crystal, space group, case, functional, remark, E_form [eV atom⁻¹], measured
HfN, P63/mmc, -, GGA-PBE, -, -1.70, "HfN (B1, Fm-3m): formation enthalpy -88.2 kcal/mol (298 K)"
WMoCo3Ni3, P3m1, 2 + 2 superlattice, GGA-PBE, -, -0.07, -
TaNbW4, Cmmm, 1 + 1 superlattice, vdW-DF-C09, -, -0.07, -
MgSn2Br6, P-31m, -, PBEsol+D3(BJ), doubtful: it includes the strain energy of another functional's geometry, -1.26, -
KSnSb, P63mc, -, DFT-LDA, -, -0.35, -
LiAl3, I4/mmm, -, optB86b-vdW, doubtful: it includes the strain energy of another functional's geometry, -0.10, -
V3Mn3Pb2, P-6m2, -, GGA-PBE, doubtful: it includes the strain energy of another functional's geometry, 0.28, -
HfSeTe, -, nanosheet, vdW-DF2, -, -1.02, -
MnFeW2Si4, Pmm2, 1 + 1 superlattice, GGA-PBEsol, -, -0.12, -
MoWN2, P-3m1, 3 + 3 superlattice, PET-OMat-S (machine-learned potential), -, -0.38, -
orthorhombic PdGe, -, -, vdW-DF-cx, -, -0.49, -
Mg2ZnCdTe4, P-4m2, 1 + 1 superlattice, PET-MAD-S 1.6+D3(BJ) (machine-learned potential), -, -0.80, -
Ni2GeSi, P21/m, -, DFT-LDA, doubtful: it includes the strain energy of another functional's geometry, -0.47, -
ScAlIn2N4, P2/c, 2 + 2 superlattice, GGA-PBE, -, -0.50, -
ZrCrCN, P3m1, -, GGA-PBE, doubtful: it includes the strain energy of another functional's geometry, -0.41, -
Be2YNbGe2, P-3m1, -, PET-OMAD-S (machine-learned potential), -, -0.54, -
Pd2GeSi, Pmc21, -, TPSS, -, -0.48, -
Sn2Ge2S3Se4Te, P3m1, 4 + 4 superlattice, DFT-LDA, doubtful: it includes the strain energy of another functional's geometry, -0.24, -
MgCdSi2As4, I-4, -, WC, doubtful: it includes the strain energy of another functional's geometry, -0.19, -
Sn2Pb2S2SeTe, Pm, 2 + 2 superlattice, GGA-PBE, doubtful: it includes the strain energy of another functional's geometry, -0.39, -
CoNiPd, P3m1, -, PET-OMat-S (machine-learned potential), -, 0.07, -
RuCoNi, P3m1, -, MACE-MPA-0 (machine-learned potential), -, 0.16, -
HfCrCN, P3m1, -, PW91, not the ground state; doubtful: it includes the strain energy of another functional's geometry, -0.44, -
TaNbSi2C4, P3m1, 1 + 1 superlattice, PET-OMAD-S (machine-learned potential), -, 0.10, -